Simulation summary

formula	symmetry	method	remark	E_form [eV per atom]
YLa4Ca	P4/mmm	PET-MAD-S 1.6 (machine-learned potential)	-	0.01
SnGa8Ca4Ge3	I4/mmm	r2SCAN	-	-0.27
HgSr2P2	Cmc2_1	r2SCAN+rVV10	-	-1.02
MgNiSi	Pnma	LDA	doubtful: it includes the strain energy of another functional's geometry	-0.50
Ga3Cu3S4O2	P-1	PBEsol	-	-0.66
Ba3SiS5	P-43m	PBEsol+D4	-	-1.78
Ti2Sc2SiGe	Imma	PBEsol	-	-0.75
Ir5TaHf2	Pbam	LDA	doubtful: it includes the strain energy of another functional's geometry	-0.82